Task: estimate the GGA-PBEsol result for ordered Cd₀.₂Zn₀.₈S₀.₈Se₀.₂ in R3m, No. 160 (remark: doubtful: it includes the strain energy of another functional's geometry).
Answer: enthalpy of formation -0.67 eV/atom

Task: estimate the GGA-PBE result for WSiC₂ in P6₃mc, No. 186.
Answer: enthalpy of formation 0.29 eV/atom